compound & symmetry & system & theory & remark & semilocal electron affinity [eV] & semilocal ionisation energy [eV] \\
\hline
Y2O2(O2) & C2/m & (11-1) surface & DFT-r2SCAN & - & 1.49 & 5.85 \\
(111) TiSr2O4 surface & Pbam, orthorhombic & - & DFT-r2SCAN & the crystal distorts in a learned potential & 0.67 & 3.74 \\
(110) zinc-blende ZnPo surface & - & - & r2SCAN+rVV10 & - & 4.68 & 4.85 \\
CuAlTe2 & I-42d & (110) surface & r2SCAN+rVV10 & - & 3.29 & 4.99 \\
(0001) Bi4GeTe7 surface & P-3m1, trigonal & - & r2SCAN+rVV10 & - & 4.23 & 4.78 \\
(10-11) ZrGe2O6 surface & P-31m, trigonal & - & r2SCAN+rVV10 & - & 3.91 & 8.08 \\
(110) Ga2MgGeN4 surface & I-42m, tetragonal & - & DFT-r2SCAN & from the mean of two faces 0.9 eV apart & 3.40 & 6.02 \\
(11-1) BeP2 surface & C2/c, monoclinic & - & r2SCAN+rVV10 & about 0.5 eV less on a face of like energy & 4.08 & 5.11 \\